SOGGA gives L12 Fe₃Ge (remark: doubtful) a spin polarization near the Fermi level of -47.58 %. EV93 gives Fe₂Pt(001) surface (#141) (16.9 Å slab) (remark: doubtful) a spin polarization near the Fermi level of -68.51 %. HSE06 hybrid DFT gives CoCu₂Al₂(110) surface (#107) (6.3 Å slab) (remark: doubtful) a spin polarization near the Fermi level of 9.05 %. r2SCAN meta-GGA predicts that a Nb-on-vanadium substitution (Nb(V)) in a sheet of VSe₅ (1/6 substitution) has a spin polarization near the Fermi level of 15.49 %, a cell spin magnetic moment of 4.088 μ_B and a largest on-site spin moment of 1.307 μ_B. HSE06 hybrid DFT gives Co₄ZnGa₃(112̄0) surface (#166) (4.0 Å slab) a spin polarization near the Fermi level of 21.06 % and a largest on-site spin moment of 1.981 μ_B. DFT (PBEsol) gives Fe₄PtNi₃(112̄0) surface (#160) (3.8 Å slab) (remark: doubtful) a spin polarization near the Fermi level of -58.70 %. AM05 predicts that a Cd-on-Al substitution (Cd(Al)) in TiFe₂Al (#123) (doped with 25% cadmium) (remark: doubtful: the average over energy may be far from the value at the Fermi level itself, and can even change the other way) has a spin polarization near the Fermi level of -49.14 %. DFT (PBEsol) gives Hf₈Co₄Cu₃Rh (#139) a spin polarization near the Fermi level of -2.71 %, a largest on-site spin moment of 0.337 μ_B and a ΔH_mix relative to Hf₂CoRh (P4/mmm) and Hf₂CoCu (P4/mmm) of -2.414 meV per atom.